| compound | symmetry | case | functional | remark | result |
|---|---|---|---|---|---|
| boron nitride | F-43m, cubic | B-on-N antisite, charge +4, C3v symmetry, atom: the defect's B, with 3 N and 3 B as neighbours | PBEsol at r2SCAN's lattice | - | single-atom (Einstein) wavenumber (stiffest axis, with all other atoms held) 709 cm-1 |
| wurtzite AlN | P63mc | Be on Al's site next to Si on Al's site, charge +1, Cs symmetry, atom: the defect's Be, with 3 N as neighbours | PBEsol at r2SCAN's lattice | - | single-atom (Einstein) wavenumber (stiffest axis, with all other atoms held) 643 cm-1 |
| hafnia | Pca21, orthorhombic | Si replacing Hf, charge -2, C1 symmetry, atom: the defect's Si, with 3 O as neighbours | r2SCAN | - | single-atom (Einstein) wavenumber (stiffest axis, with all other atoms held) 427 cm-1; single-atom (Einstein) wavenumber (middle axis, with all other atoms held) 386 cm-1; single-atom (Einstein) wavenumber (softest axis, with all other atoms held) 347 cm-1 |
| magnesium oxide | - | complex formed by Ga replacing Mg and H at an interstitial site, charge 0, C3v symmetry, atom: the defect's H, with 1 Ga and 3 Mg as neighbours | r2SCAN | - | single-atom (Einstein) wavenumber (stiffest axis, with all other atoms held) 2307 cm-1; single-atom (Einstein) wavenumber (middle axis, with all other atoms held) 1109 cm-1; single-atom (Einstein) wavenumber (softest axis, with all other atoms held) 1104 cm-1 |
| ordered Hf0.5Zr0.5O2 | Pc, monoclinic | complex formed by N replacing O and Si replacing Hf, polar orthorhombic phase, Hf and Zr in alternate (001) planes, charge +3, at a 3-fold site of O, C1 symmetry, atom: the defect's N, with 2 O and 1 Si as neighbours | r2SCAN | - | single-atom (Einstein) wavenumber (stiffest axis, with all other atoms held) 806 cm-1; single-atom (Einstein) wavenumber (middle axis, with all other atoms held) 599 cm-1; single-atom (Einstein) wavenumber (softest axis, with all other atoms held) 563 cm-1 |
| indium phosphide | - | complex formed by a P-on-In antisite and a P-on-In antisite, charge 0, C1 symmetry, atom: the defect's P with the shorter distance to its nearest P, with 3 P as neighbours | r2SCAN | further local modes may be missing | single-atom (Einstein) wavenumber (stiffest axis, with all other atoms held) 348 cm-1; single-atom (Einstein) wavenumber (middle axis, with all other atoms held) 301 cm-1; single-atom (Einstein) wavenumber (softest axis, with all other atoms held) 231 cm-1 |
| 4H-silicon carbide | P63mc, hexagonal | complex formed by Be replacing Si and O at an interstitial site, 4H polytype, charge -1, Cs symmetry, atom: the defect's O, with 1 C, 1 Si and 1 Be as neighbours | r2SCAN | - | single-atom (Einstein) wavenumber (stiffest axis, with all other atoms held) 917 cm-1; single-atom (Einstein) wavenumber (middle axis, with all other atoms held) 617 cm-1; single-atom (Einstein) wavenumber (softest axis, with all other atoms held) 321 cm-1 |
| C | Fd-3m | Al on C's site next to O on C's site, charge -1, Cs symmetry, atom: the defect's O, with 2 C and 1 Al as neighbours | HSE06 at r2SCAN's lattice | - | single-atom (Einstein) wavenumber (stiffest axis, with all other atoms held) 967 cm-1 |